Relaxed structures from a DFT study of interstitial H near the interface of Si2N2O on Si(001)

They can include metastable forms and reference structures, such as a clean host or a free molecule. Learned potentials proposed many of the starting structures, and made any amorphous part.

A periodic cell (H9N50O25Si161, net moment 1 μB), relaxed in r2SCAN:
245
Lattice="11.5491 0 0 0 11.5491 0 -0.0578 0.2343 28.0609" pbc="T T T"
O 7.355 7.462 0.101
N 11.322 0.226 0.166
N 3.497 3.325 0.357
Si 9.488 3.901 0.713
Si 6.534 11.475 0.669
Si 1.378 0.324 0.888
Si 5.097 3.691 0.917
Si 5.89 7.618 0.861
Si 1.365 7.754 0.902
Si 9.696 0.085 0.979
Si 10.484 7.781 0.965
Si 2.071 4.015 1.137
Si 1.895 9.794 2.028
Si 5.814 1.8 2.098
Si 9.624 5.857 2.071
Si 5.96 9.631 2.088
Si 9.523 2.051 2.24
Si 5.585 5.699 2.182
Si 9.753 9.641 2.214
Si 1.669 2.076 2.406
Si 1.921 5.971 2.363
Si 7.646 5.8 3.437
Si 3.895 9.74 3.365
Si 3.806 1.903 3.474
Si 7.797 9.586 3.539
Si 7.625 1.973 3.581
Si 11.471 5.762 3.591
Si 0.078 9.719 3.589
Si 11.354 2.029 3.731
Si 3.826 5.917 3.686
Si 3.832 3.867 4.859
Si 7.674 3.924 4.886
Si 7.681 7.687 4.905
Si 11.528 7.751 4.91
Si 3.864 7.883 4.912
Si 7.718 11.545 4.869
Si 3.827 11.576 4.867
Si 11.489 0.045 4.974
Si 11.473 3.934 5.041
Si 5.742 3.927 6.235
Si 1.9 11.578 6.247
Si 5.783 11.559 6.202
Si 1.929 3.888 6.261
Si 9.541 3.929 6.334
Si 9.6 7.741 6.292
Si 1.919 7.77 6.267
Si 5.768 7.784 6.296
Si 9.576 11.584 6.323
Si 5.83 1.955 7.522
Si 1.87 1.952 7.58
Si 1.928 5.813 7.613
Si 5.738 5.823 7.639
Si 1.891 9.686 7.647
Si 9.584 1.988 7.66
Si 9.583 5.834 7.687
Si 5.763 9.708 7.656
Si 9.573 9.669 7.678
Si 3.867 1.677 8.717
Si -0.019 1.996 8.999
Si 7.66 2.001 9.013
Si 0.003 5.805 8.987
Si 7.649 5.837 9.03
Si 3.817 5.872 9.006
Si 3.825 9.701 9.01
Si 7.657 9.717 9.049
Si 11.525 9.687 9.015
H 3.842 2.968 9.686
Si 0 7.728 10.328
Si 3.825 7.772 10.342
Si -0.021 0.09 10.362
Si 7.662 0.116 10.404
Si -0.013 3.905 10.399
Si 7.654 3.906 10.41
Si 7.643 7.769 10.362
Si 3.838 11.619 10.376
Si 3.795 4.247 10.685
Si 9.61 7.737 11.643
Si 9.612 0.113 11.729
Si 1.907 0.186 11.72
Si 5.722 7.737 11.716
Si 1.911 7.776 11.701
Si 5.734 0.144 11.772
Si 9.603 3.902 11.768
Si 1.827 3.948 11.892
Si 5.776 3.923 11.857
Si 5.696 9.692 12.99
Si 9.622 9.665 12.953
Si 1.903 9.764 12.956
Si 9.57 5.872 13.069
Si 9.652 1.99 13.182
Si 1.896 5.919 13.161
Si 5.767 5.856 13.16
Si 1.884 2.008 13.276
Si 5.716 2.018 13.267
Si 7.666 9.558 14.214
Si 3.771 9.713 14.341
Si -0.003 9.844 14.284
Si 11.469 6.025 14.423
Si 7.733 1.952 14.538
Si 3.849 5.818 14.525
Si 7.692 5.803 14.508
Si 3.785 2.001 14.72
Si 11.508 2.053 14.703
Si 7.657 11.381 15.603
Si 3.776 7.822 15.73
Si -0.03 8.026 15.685
Si 7.606 7.776 15.755
Si 7.825 3.899 15.92
Si -0.005 4.204 15.859
Si 3.793 11.454 15.916
Si 11.432 11.508 15.949
Si 3.805 4.019 16.098
Si 9.56 8.253 16.925
Si 5.842 10.707 16.903
Si 1.852 7.881 17.088
Si 5.649 8.195 17.072
Si 5.896 3.682 17.233
Si 9.362 11.137 17.178
Si 9.738 4.43 17.337
Si 1.795 4.657 17.332
Si 1.822 11.117 17.261
O 9.283 1.031 18.004
N 1.684 6.317 18.033
N 1.903 9.459 17.986
N 9.101 9.614 18.073
N 6.082 2.207 18.27
H 10.086 3.369 18.306
O 5.315 7.281 18.439
O 1.489 3.518 18.495
Si 9.767 6.598 18.467
N 1.925 0.671 18.607
N 6.308 4.707 18.63
Si 6.152 0.508 18.732
N 8.255 7.167 19.094
Si 1.723 2.216 19.422
Si 5.498 5.989 19.427
Si 8.847 1.473 19.49
Si 6.641 3.277 19.512
Si 8.296 8.861 19.488
N 4.853 11.222 19.609
Si 3.311 0.352 19.713
Si 1.11 6.566 19.686
N 11.016 7.055 19.65
Si 1.65 9.465 19.689
N 7.497 0.488 19.878
H 7.911 6.684 19.919
O 6.811 9.395 19.936
N 3.369 2.061 19.964
N 8.239 3.029 19.976
N 4.103 5.146 19.997
O 0.071 9.665 20.033
N 2.102 7.92 20.343
O 10.121 1.176 20.447
N 2.514 10.639 20.608
Si 4.114 3.421 20.664
Si 10.842 8.41 20.728
N 1.332 5.32 20.784
O 6.269 6.481 20.834
Si 5.506 10.018 20.752
N 0.804 2.494 20.939
O 5.707 3.133 20.85
N 9.223 8.79 20.953
Si 2.992 5.479 21.243
N 4.723 8.595 21.436
Si 7.491 0.341 21.594
Si 10.843 2.073 21.595
Si 8.429 3.273 21.693
O 10.041 3.502 21.794
Si 1.335 3.908 21.786
Si 3.071 8.134 21.811
N 3.052 3.884 21.876
N 6.024 11.139 21.99
H 7.686 4.444 22.136
Si 5.904 7.457 22.111
O -0.023 8.203 22.191
Si 2.414 10.782 22.282
N 8.712 10.982 22.339
N 8.034 1.775 22.494
N 3.047 6.586 22.519
Si 8.678 9.299 22.49
O 3.606 11.736 22.719
N 7.159 8.486 22.753
O 1.066 11.423 22.846
N 2.588 9.264 22.991
Si 5.127 0.326 23.219
N 10.748 1.427 23.218
Si 9.133 0.719 23.412
N 5.165 2.037 23.383
H 6.044 2.535 23.421
N 0.801 4.262 23.436
N 5.375 6.387 23.463
H 6.769 8.834 23.631
Si 11.094 8.077 23.75
Si 0.807 1.086 23.892
O 7.938 6.062 23.857
N 10.527 6.499 23.933
N 9.728 9.126 23.92
N 2.195 2.124 23.958
Si 3.77 5.973 23.99
Si 3.869 2.606 24.301
N 3.49 4.314 24.442
Si 11.311 5.102 24.422
Si 6.519 5.966 24.609
Si 2.191 9.363 24.647
Si 1.884 3.677 24.669
Si 9.201 5.94 24.814
N 0.874 8.219 24.85
N 5.395 11.35 24.814
N 8.512 11.564 24.905
N 9.865 4.35 25.008
H 1.781 10.7 24.956
H 5.202 10.404 25.117
O 6.544 4.463 25.22
Si 9.198 10.034 25.285
N 3.204 6.785 25.405
O 0.561 0.716 25.454
O 3.454 9.296 25.74
O 6.427 7.108 25.774
N 0.663 5.533 25.872
Si 1.508 6.982 25.873
N 4.119 2.071 25.968
Si 5.407 0.965 26.069
N 6.851 1.948 26.142
O 8.071 9.188 26.114
O 8.908 6.678 26.234
N 9.784 1.737 26.32
N 1.625 3.238 26.335
O 10.407 10.489 26.284
Si 8.247 0.978 26.367
Si 9.753 3.432 26.438
Si 10.97 0.478 26.543
Si 6.866 3.617 26.593
Si 7.694 7.699 26.602
Si 3.55 7.94 26.647
Si 2.934 2.428 27.143
Si 0.789 4.418 27.256
N 8.361 3.88 27.358
N 1.991 7.664 27.39
O 5.438 11.646 27.457
O 5.772 4.232 27.573
H 10.036 8.142 27.609
N 10.779 3.979 27.689
O 4.716 8.015 27.727
O 2.401 1.006 27.784
N 8.134 0.28 28

A periodic cell (H9N50O25Si161, charge -1), relaxed in r2SCAN:
245
Lattice="11.5491 0 0 0 11.5491 0 -0.0578 0.2343 28.0609" pbc="T T T"
O 7.355 7.475 0.102
N 11.327 0.235 0.168
N 3.502 3.337 0.355
Si 9.493 3.914 0.721
Si 6.536 11.488 0.675
Si 1.384 0.336 0.894
Si 5.102 3.702 0.924
Si 5.891 7.632 0.867
Si 1.366 7.771 0.908
Si 9.699 0.102 0.985
Si 10.478 7.809 0.988
Si 2.076 4.025 1.141
Si 1.903 9.812 2.033
Si 5.816 1.814 2.108
Si 9.621 5.874 2.078
Si 5.963 9.647 2.098
Si 5.585 5.713 2.188
Si 9.755 9.677 2.246
Si 9.526 2.066 2.251
Si 1.673 2.089 2.412
Si 1.924 5.984 2.364
Si 7.644 5.818 3.449
Si 3.9 9.764 3.379
Si 3.808 1.924 3.489
Si 7.626 1.994 3.595
Si 11.474 5.78 3.594
Si 7.786 9.623 3.57
Si 0.094 9.754 3.602
Si 11.361 2.047 3.741
Si 3.827 5.934 3.693
Si 3.831 0.051 4.889
Si 3.835 3.888 4.875
Si 7.671 3.943 4.902
Si 7.682 7.71 4.914
Si 11.536 7.776 4.903
Si 3.869 7.904 4.916
Si 7.698 11.586 4.915
Si 11.512 0.074 5.003
Si 11.476 3.954 5.046
Si 1.921 0.074 6.29
Si 5.758 0.075 6.266
Si 1.925 3.897 6.271
Si 5.744 3.941 6.258
Si 9.546 3.938 6.338
Si 1.92 7.795 6.263
Si 5.77 7.811 6.306
Si 9.613 7.759 6.286
Si 9.585 11.598 6.33
Si 1.926 1.995 7.647
Si 5.762 2.021 7.629
Si 1.938 5.839 7.601
Si 5.739 5.851 7.644
Si 9.578 1.993 7.664
Si 9.597 5.853 7.677
Si 1.9 9.703 7.655
Si 5.763 9.734 7.673
Si 9.576 9.679 7.683
Si -0.018 2.003 8.989
Si 3.84 2.036 9.001
Si 7.664 2.024 9.025
Si 0.015 5.805 8.981
Si 3.812 5.844 9.009
Si 7.671 5.865 9.019
Si -0.019 9.696 9.021
Si 3.826 9.725 9.03
Si 7.663 9.731 9.062
Si 0.007 7.726 10.324
Si 3.838 7.765 10.341
Si -0.016 0.102 10.365
Si 3.836 0.137 10.368
Si 7.662 0.13 10.409
Si 0.001 3.899 10.398
Si 3.775 3.935 10.39
Si 7.714 3.944 10.383
Si 7.636 7.777 10.367
H 5.762 2.199 10.729
Si 5.741 3.621 11.626
Si 9.612 7.73 11.636
Si 9.614 0.106 11.725
Si 1.916 0.163 11.723
Si 5.722 7.681 11.735
Si 1.923 7.758 11.696
Si 5.728 0.162 11.766
Si 1.891 3.912 11.815
Si 9.625 3.91 11.758
Si 9.624 9.657 12.948
Si 5.742 5.679 13.03
Si 1.909 9.742 12.957
Si 5.696 9.673 12.954
Si 1.928 5.875 13.125
Si 9.572 5.864 13.066
Si 9.648 1.988 13.174
Si 1.9 2.001 13.263
Si 5.714 1.98 13.332
Si 7.658 9.534 14.194
Si 3.786 9.69 14.332
Si 0.001 9.822 14.279
Si 7.644 5.763 14.439
Si 11.493 5.995 14.391
Si 3.884 5.791 14.486
Si 7.741 1.933 14.558
Si 3.782 1.983 14.748
Si 11.516 2.042 14.681
Si 7.67 11.352 15.593
Si 7.597 7.734 15.715
Si 3.778 7.791 15.708
Si -0.021 7.995 15.669
Si 0.005 4.189 15.847
Si 7.83 3.898 15.903
Si 3.792 11.43 15.912
Si 11.44 11.495 15.937
Si 3.806 4.013 16.089
Si 9.55 8.211 16.901
Si 5.849 10.685 16.889
Si 5.652 8.171 17.049
Si 1.859 7.865 17.075
Si 5.9 3.671 17.216
Si 9.37 11.106 17.165
Si 9.743 4.419 17.321
Si 1.805 4.647 17.321
Si 1.827 11.101 17.251
O 9.293 0.999 18.002
N 1.689 6.305 18.031
N 1.902 9.444 17.983
N 9.105 9.58 18.06
N 6.087 2.192 18.262
H 10.076 3.35 18.289
O 5.323 7.269 18.432
O 1.494 3.511 18.494
Si 9.771 6.578 18.46
N 1.932 0.66 18.601
N 6.31 4.693 18.625
Si 6.158 0.492 18.715
N 8.263 7.145 19.101
Si 1.729 2.206 19.412
Si 5.506 5.979 19.418
Si 8.852 1.456 19.48
Si 6.642 3.263 19.501
Si 8.301 8.841 19.478
N 11.022 7.049 19.646
N 4.86 11.213 19.604
Si 3.317 0.344 19.703
Si 1.115 6.557 19.677
Si 1.655 9.456 19.683
N 7.5 0.475 19.873
H 7.928 6.664 19.93
O 6.818 9.381 19.939
N 3.373 2.052 19.963
N 8.242 3.014 19.967
N 4.109 5.139 19.997
O 0.079 9.661 20.039
N 2.107 7.912 20.342
O 10.123 1.168 20.447
N 2.521 10.631 20.605
Si 4.118 3.414 20.657
Si 10.847 8.402 20.721
Si 5.512 10.011 20.744
O 5.711 3.121 20.844
N 1.337 5.316 20.784
O 6.268 6.473 20.834
N 0.808 2.488 20.937
N 9.228 8.785 20.948
Si 2.998 5.474 21.241
N 4.727 8.592 21.436
Si 7.494 0.336 21.587
Si 10.846 2.068 21.589
Si 8.431 3.265 21.679
O 10.043 3.496 21.788
Si 1.34 3.902 21.781
Si 3.074 8.13 21.806
N 3.057 3.878 21.874
N 6.027 11.134 21.988
H 7.692 4.438 22.124
Si 5.908 7.453 22.106
O -0.022 8.195 22.189
Si 2.419 10.779 22.276
N 8.713 10.978 22.339
N 8.035 1.771 22.489
N 3.053 6.582 22.519
Si 8.683 9.294 22.484
O 3.609 11.728 22.727
N 7.166 8.477 22.752
O 1.071 11.423 22.843
N 2.588 9.26 22.987
Si 5.132 0.322 23.217
N 10.75 1.424 23.214
Si 9.134 0.718 23.408
N 5.168 2.034 23.382
H 6.046 2.535 23.406
N 0.804 4.26 23.435
N 5.379 6.388 23.467
H 6.779 8.82 23.633
Si 11.098 8.076 23.747
Si 0.809 1.085 23.889
O 7.944 6.059 23.863
N 10.53 6.499 23.936
N 9.732 9.127 23.919
N 2.198 2.123 23.96
Si 3.773 5.975 23.991
Si 3.873 2.606 24.299
N 3.493 4.315 24.441
Si 11.315 5.101 24.422
Si 6.524 5.967 24.612
Si 2.193 9.362 24.642
Si 1.887 3.677 24.668
Si 9.207 5.942 24.821
N 0.877 8.219 24.848
N 5.403 11.354 24.815
N 8.518 11.568 24.905
N 9.87 4.352 25.014
H 1.779 10.697 24.951
H 5.21 10.409 25.12
O 6.546 4.466 25.224
Si 9.204 10.037 25.282
N 3.208 6.787 25.409
O 0.562 0.717 25.452
O 3.457 9.3 25.735
O 6.434 7.111 25.776
N 0.666 5.536 25.873
Si 1.511 6.986 25.876
N 4.124 2.076 25.968
Si 5.412 0.972 26.07
N 6.857 1.954 26.142
O 8.076 9.192 26.111
O 8.916 6.684 26.239
N 9.788 1.741 26.322
N 1.629 3.243 26.335
O 10.412 10.493 26.284
Si 8.252 0.981 26.369
Si 9.757 3.436 26.446
Si 10.975 0.481 26.546
Si 6.871 3.621 26.599
Si 7.7 7.705 26.606
Si 3.551 7.947 26.65
Si 2.94 2.437 27.145
Si 0.794 4.423 27.259
N 8.365 3.885 27.363
N 1.99 7.675 27.391
O 5.443 11.655 27.459
O 5.778 4.238 27.577
H 10.02 8.186 27.635
N 10.784 3.986 27.694
O 4.718 8.028 27.728
O 2.406 1.016 27.785
N 8.138 0.289 28.003

A periodic cell (H9N50O25Si161, charge -1), relaxed in r2SCAN:
245
Lattice="11.5491 0 0 0 11.5491 0 -0.0578 0.2343 28.0609" pbc="T T T"
O 7.353 7.478 0.103
N 11.325 0.231 0.165
N 3.499 3.335 0.358
Si 9.492 3.911 0.725
Si 6.534 11.484 0.68
Si 1.38 0.329 0.895
Si 5.1 3.699 0.927
Si 5.889 7.635 0.872
Si 1.36 7.774 0.907
Si 9.7 0.097 0.987
Si 10.476 7.814 0.984
Si 2.074 4.022 1.146
Si 1.904 9.809 2.038
Si 5.815 1.811 2.108
Si 9.623 5.878 2.075
Si 5.962 9.647 2.108
Si 5.583 5.714 2.188
Si 9.524 2.06 2.25
Si 9.75 9.674 2.251
Si 1.67 2.081 2.412
Si 1.917 5.988 2.361
Si 7.648 5.829 3.443
Si 3.898 9.774 3.389
Si 3.803 1.907 3.486
Si 7.627 1.981 3.594
Si 11.471 5.774 3.599
Si 7.786 9.636 3.58
Si 0.092 9.745 3.607
Si 11.358 2.04 3.743
Si 3.818 5.943 3.686
Si 3.825 3.887 4.841
Si 3.87 0.054 4.913
Si 7.675 3.944 4.874
Si 7.673 7.718 4.915
Si 11.533 7.767 4.915
Si 3.873 7.909 4.916
Si 7.662 11.588 4.939
Si 11.512 0.068 5.006
Si 11.474 3.945 5.052
Si 5.738 3.99 6.189
Si 1.933 0.066 6.28
Si 5.764 0.207 6.34
Si 1.932 3.891 6.269
Si 9.535 3.933 6.337
Si 1.926 7.784 6.268
Si 5.766 7.834 6.315
Si 9.602 7.751 6.293
Si 9.575 11.592 6.321
Si 1.911 1.982 7.646
Si 1.942 5.827 7.611
Si 5.737 5.85 7.623
Si 5.764 9.783 7.635
Si 9.594 1.981 7.661
Si 9.586 5.842 7.689
Si 1.903 9.698 7.652
Si 9.575 9.678 7.682
Si 5.763 2.304 7.812
H 5.764 3.678 8.787
Si -0.019 2.002 8.994
Si 3.791 1.998 9.022
Si 7.717 1.976 9.047
Si 0.013 5.795 8.979
Si 3.83 5.802 9.004
Si 7.646 5.818 9.018
Si -0.017 9.689 9.016
Si 3.842 9.706 9.009
Si 7.649 9.711 9.044
Si 0.008 7.718 10.319
Si 3.827 7.743 10.317
Si 7.649 7.751 10.345
Si -0.016 0.091 10.363
Si 3.823 0.102 10.37
Si 7.68 0.089 10.415
Si -0.004 3.898 10.404
Si 3.814 3.893 10.411
Si 7.668 3.89 10.404
Si 9.615 7.723 11.633
Si 1.909 0.155 11.732
Si 5.724 7.714 11.698
Si 1.923 7.755 11.69
Si 9.623 11.643 11.739
Si 5.73 0.121 11.765
Si 1.898 3.905 11.819
Si 5.737 3.869 11.776
Si 9.611 3.897 11.767
Si 9.634 9.643 12.954
Si 1.904 9.733 12.959
Si 5.699 9.668 12.978
Si 5.75 5.801 13.107
Si 1.918 5.872 13.12
Si 9.585 5.858 13.063
Si 9.663 1.981 13.178
Si 1.888 1.998 13.261
Si 5.724 2.008 13.25
Si 7.67 9.536 14.202
Si 3.778 9.693 14.336
Si 0.005 9.814 14.289
Si 11.495 5.996 14.398
Si 7.738 1.933 14.524
Si 3.855 5.799 14.505
Si 7.68 5.772 14.465
Si -0.03 2.034 14.693
Si 3.792 1.982 14.702
Si 7.663 11.362 15.591
Si 7.601 7.744 15.732
Si 3.781 7.8 15.719
Si -0.018 7.993 15.681
Si 7.824 3.884 15.901
Si 0.004 4.187 15.85
Si 3.8 11.44 15.906
Si 11.441 11.489 15.943
Si 3.809 4.001 16.083
Si 9.557 8.217 16.911
Si 5.849 10.69 16.892
Si 1.86 7.864 17.083
Si 5.653 8.174 17.06
Si 5.898 3.67 17.222
Si 9.368 11.114 17.166
Si 9.74 4.414 17.323
Si 1.802 4.641 17.326
Si 1.83 11.104 17.254
O 9.287 1.006 18.002
N 1.694 6.301 18.034
N 1.913 9.446 17.984
N 9.102 9.586 18.059
N 6.085 2.193 18.264
H 10.079 3.349 18.291
O 5.321 7.269 18.437
O 1.494 3.507 18.497
Si 9.768 6.577 18.464
N 1.934 0.661 18.603
N 6.308 4.693 18.626
Si 6.157 0.493 18.721
N 8.261 7.148 19.102
Si 1.729 2.205 19.419
Si 5.503 5.977 19.424
Si 8.851 1.458 19.484
Si 6.642 3.263 19.504
Si 8.3 8.845 19.48
N 11.021 7.043 19.647
N 4.859 11.212 19.606
Si 3.318 0.343 19.709
Si 1.116 6.553 19.682
Si 1.657 9.454 19.684
N 7.5 0.477 19.875
H 7.922 6.669 19.931
O 6.817 9.382 19.939
N 3.373 2.05 19.967
N 8.241 3.016 19.969
N 4.108 5.137 20.001
O 0.079 9.655 20.03
N 2.107 7.91 20.342
O 10.124 1.168 20.445
N 2.52 10.629 20.606
Si 4.118 3.412 20.664
Si 10.847 8.4 20.722
Si 5.512 10.01 20.75
O 5.711 3.12 20.845
N 1.336 5.312 20.787
O 6.269 6.472 20.835
N 0.808 2.486 20.939
N 9.229 8.787 20.947
Si 2.997 5.471 21.245
N 4.727 8.589 21.436
Si 7.493 0.336 21.591
Si 10.846 2.067 21.592
Si 8.431 3.265 21.684
O 10.043 3.495 21.787
Si 1.339 3.899 21.788
Si 3.074 8.128 21.809
N 3.056 3.876 21.878
N 6.026 11.134 21.99
H 7.692 4.438 22.126
Si 5.908 7.45 22.111
O -0.022 8.194 22.188
Si 2.417 10.778 22.279
N 8.714 10.979 22.338
N 8.035 1.771 22.49
N 3.052 6.58 22.52
Si 8.684 9.294 22.485
O 3.609 11.729 22.72
N 7.167 8.476 22.751
O 1.07 11.424 22.841
N 2.588 9.259 22.987
Si 5.129 0.324 23.219
N 10.749 1.423 23.215
Si 9.133 0.716 23.412
N 5.163 2.036 23.382
H 6.043 2.533 23.427
N 0.802 4.258 23.437
N 5.379 6.385 23.467
H 6.79 8.806 23.641
Si 11.097 8.074 23.748
Si 0.809 1.085 23.892
O 7.942 6.058 23.863
N 10.528 6.497 23.936
N 9.732 9.126 23.917
N 2.196 2.124 23.96
Si 3.772 5.973 23.995
Si 3.87 2.605 24.305
N 3.491 4.314 24.444
Si 11.313 5.1 24.424
Si 6.523 5.964 24.615
Si 2.192 9.36 24.644
Si 1.884 3.677 24.675
Si 9.205 5.94 24.822
N 0.877 8.216 24.846
N 5.399 11.354 24.815
H 1.778 10.697 24.947
N 8.514 11.566 24.905
N 9.868 4.351 25.014
H 5.218 10.406 25.119
O 6.544 4.462 25.224
Si 9.201 10.035 25.283
N 3.209 6.789 25.409
O 0.56 0.713 25.452
O 3.455 9.3 25.735
O 6.432 7.108 25.777
N 0.671 5.531 25.871
Si 1.512 6.983 25.878
N 4.121 2.073 25.971
Si 5.41 0.969 26.075
N 6.855 1.951 26.141
O 8.071 9.188 26.104
O 8.912 6.683 26.239
N 9.787 1.739 26.317
N 1.626 3.238 26.339
O 10.41 10.49 26.281
Si 8.25 0.98 26.373
Si 9.755 3.433 26.447
Si 10.972 0.479 26.546
Si 6.868 3.618 26.601
Si 7.696 7.703 26.608
Si 3.55 7.949 26.653
Si 2.937 2.433 27.151
Si 0.793 4.42 27.264
N 8.363 3.882 27.363
N 1.989 7.675 27.39
O 5.443 11.649 27.459
O 5.773 4.234 27.575
H 10.017 8.183 27.631
N 10.781 3.986 27.693
O 4.719 8.033 27.728
O 2.404 1.01 27.786
N 8.137 0.286 28.003

A periodic cell (H9N50O25Si161, charge -1), relaxed in r2SCAN:
245
Lattice="11.5491 0 0 0 11.5491 0 -0.0578 0.2343 28.0609" pbc="T T T"
O 7.355 7.474 0.102
N 11.328 0.232 0.168
N 3.502 3.333 0.356
Si 9.495 3.909 0.724
Si 6.537 11.485 0.678
Si 1.385 0.331 0.896
Si 5.102 3.698 0.925
Si 5.891 7.629 0.869
Si 1.365 7.765 0.909
Si 9.702 0.097 0.988
Si 10.483 7.804 0.987
Si 2.076 4.02 1.143
Si 1.901 9.804 2.036
Si 5.817 1.81 2.108
Si 9.628 5.869 2.079
Si 5.964 9.643 2.1
Si 5.586 5.708 2.189
Si 9.764 9.669 2.247
Si 9.531 2.06 2.254
Si 1.673 2.082 2.415
Si 1.923 5.98 2.364
Si 7.651 5.813 3.444
Si 3.897 9.757 3.379
Si 3.809 1.916 3.49
Si 7.629 1.987 3.593
Si 11.478 5.767 3.601
Si 7.795 9.612 3.564
Si 0.097 9.752 3.616
Si 3.824 5.926 3.691
Si 11.365 2.041 3.75
Si 3.822 0.041 4.886
Si 3.826 3.882 4.873
Si 7.684 3.939 4.894
Si 7.68 7.701 4.913
Si 11.532 7.764 4.906
Si 3.865 7.894 4.914
Si 7.713 11.572 4.904
Si 11.531 0.075 5.024
Si 11.497 3.944 5.061
Si 5.765 0.051 6.229
Si 5.75 3.937 6.23
Si 1.938 0.107 6.324
Si 9.591 0.052 6.335
Si 1.94 3.857 6.302
Si 9.555 3.926 6.339
Si 9.606 7.747 6.292
Si 1.917 7.784 6.264
Si 5.766 7.798 6.303
Si 5.807 2 7.554
Si 1.934 5.824 7.598
Si 5.729 5.833 7.639
Si 1.892 9.701 7.64
Si 2.065 1.998 7.743
Si 9.607 1.992 7.683
Si 9.587 5.838 7.683
Si 5.756 9.726 7.662
Si 9.574 9.675 7.677
Si 0.035 2 8.969
Si 7.657 2.008 9.005
Si 0.01 5.799 8.978
Si 3.804 5.831 9.011
Si 7.652 5.835 9.024
Si 3.811 9.7 9.013
Si 7.657 9.72 9.05
Si 11.527 9.693 9.015
Si 4.111 2.027 9.181
H 5.503 2.05 10.18
Si 0.002 7.723 10.317
Si 3.828 7.755 10.331
Si 7.646 0.119 10.393
Si 11.519 0.103 10.351
Si -0.017 3.89 10.387
Si 7.648 3.903 10.401
Si 3.772 3.965 10.446
Si 7.637 7.765 10.355
Si 3.803 11.617 10.385
Si 9.609 7.731 11.632
Si 1.886 0.149 11.723
Si 5.711 0.13 11.75
Si 9.6 0.105 11.711
Si 9.598 3.899 11.748
Si 5.719 7.724 11.717
Si 1.915 7.759 11.693
Si 1.859 3.92 11.823
Si 5.715 3.876 11.765
Si 9.621 9.66 12.943
Si 1.898 9.738 12.962
Si 5.703 9.684 12.983
Si 5.749 5.803 13.112
Si 1.909 5.881 13.127
Si 9.569 5.86 13.055
Si 5.707 2.011 13.235
Si 9.644 1.984 13.164
Si 1.882 1.998 13.252
Si 7.667 9.536 14.207
Si 3.776 9.697 14.334
Si -0.008 9.821 14.282
Si 11.48 5.999 14.395
Si 7.719 1.94 14.516
Si 3.852 5.806 14.507
Si 7.672 5.781 14.47
Si 3.786 1.989 14.7
Si 11.507 2.04 14.679
Si 7.657 11.369 15.588
Si 7.602 7.748 15.737
Si 3.773 7.806 15.719
Si -0.031 7.999 15.673
Si -0.005 4.189 15.846
Si 7.819 3.888 15.897
Si 3.792 11.446 15.902
Si 11.432 11.496 15.937
Si 3.802 4.005 16.081
Si 9.554 8.223 16.914
Si 5.843 10.695 16.888
Si 1.851 7.87 17.078
Si 5.648 8.179 17.058
Si 5.894 3.674 17.219
Si 1.823 11.11 17.249
Si 9.361 11.121 17.163
Si 9.734 4.418 17.321
Si 1.795 4.645 17.32
O 9.286 1.012 18.001
N 1.685 6.305 18.029
N 1.902 9.451 17.98
N 9.098 9.593 18.06
N 6.083 2.196 18.263
H 10.075 3.353 18.29
O 5.317 7.274 18.436
O 1.488 3.512 18.494
Si 9.766 6.581 18.464
N 1.928 0.664 18.601
N 6.306 4.697 18.623
Si 6.154 0.497 18.718
N 8.259 7.152 19.102
Si 1.725 2.209 19.415
Si 5.501 5.981 19.421
Si 8.848 1.463 19.482
Si 6.639 3.268 19.502
Si 8.299 8.849 19.48
N 11.018 7.046 19.649
N 4.856 11.216 19.605
Si 3.313 0.346 19.705
Si 1.113 6.557 19.679
Si 1.653 9.458 19.681
N 7.497 0.48 19.874
H 7.921 6.674 19.932
O 6.815 9.386 19.939
N 3.37 2.054 19.962
N 8.238 3.019 19.969
N 4.106 5.14 19.997
O 0.076 9.659 20.033
N 2.105 7.913 20.339
O 10.12 1.172 20.445
N 2.517 10.632 20.604
Si 4.115 3.415 20.659
Si 10.845 8.402 20.722
Si 5.509 10.014 20.746
O 5.708 3.124 20.843
N 1.335 5.316 20.785
O 6.266 6.474 20.834
N 0.806 2.49 20.938
N 9.226 8.79 20.948
Si 2.995 5.474 21.242
N 4.725 8.593 21.435
Si 7.492 0.338 21.589
Si 10.844 2.07 21.591
Si 8.429 3.268 21.683
O 10.041 3.498 21.788
Si 1.338 3.903 21.784
Si 3.073 8.13 21.806
N 3.055 3.879 21.875
N 6.025 11.136 21.989
H 7.689 4.441 22.127
Si 5.906 7.454 22.108
O -0.024 8.197 22.189
Si 2.416 10.779 22.277
N 8.712 10.981 22.339
N 8.034 1.773 22.49
N 3.052 6.583 22.518
Si 8.682 9.296 22.485
O 3.608 11.73 22.721
N 7.165 8.478 22.752
O 1.069 11.424 22.842
N 2.587 9.26 22.986
Si 5.129 0.324 23.218
N 10.748 1.425 23.214
Si 9.133 0.719 23.411
N 5.165 2.036 23.381
H 6.044 2.533 23.418
N 0.802 4.26 23.436
N 5.379 6.388 23.466
H 6.784 8.811 23.638
Si 11.096 8.076 23.748
Si 0.808 1.086 23.89
O 7.943 6.06 23.863
N 10.529 6.499 23.937
N 9.731 9.128 23.918
N 2.196 2.124 23.959
Si 3.772 5.974 23.992
Si 3.87 2.606 24.302
N 3.492 4.315 24.441
Si 11.314 5.101 24.424
Si 6.523 5.966 24.613
Si 2.193 9.361 24.643
Si 1.885 3.678 24.672
Si 9.206 5.942 24.822
N 0.877 8.218 24.847
N 5.4 11.354 24.814
H 1.78 10.698 24.948
N 8.516 11.568 24.906
N 9.868 4.352 25.014
H 5.217 10.407 25.118
O 6.547 4.465 25.225
Si 9.203 10.037 25.283
N 3.208 6.788 25.407
O 0.562 0.715 25.452
O 3.455 9.299 25.736
O 6.434 7.112 25.775
N 0.67 5.532 25.871
Si 1.511 6.984 25.877
N 4.123 2.074 25.969
Si 5.412 0.97 26.072
N 6.857 1.953 26.141
O 8.074 9.191 26.108
O 8.915 6.684 26.239
N 9.789 1.74 26.32
N 1.629 3.24 26.337
O 10.411 10.492 26.282
Si 8.253 0.981 26.372
Si 9.757 3.434 26.446
Si 10.975 0.481 26.547
Si 6.871 3.62 26.6
Si 7.699 7.704 26.607
Si 3.551 7.946 26.651
Si 2.939 2.433 27.148
Si 0.795 4.42 27.262
N 8.365 3.882 27.364
N 1.99 7.671 27.39
O 5.446 11.651 27.458
O 5.776 4.235 27.576
H 10.022 8.188 27.636
N 10.784 3.985 27.692
O 4.719 8.026 27.728
O 2.406 1.011 27.785
N 8.139 0.288 28.004
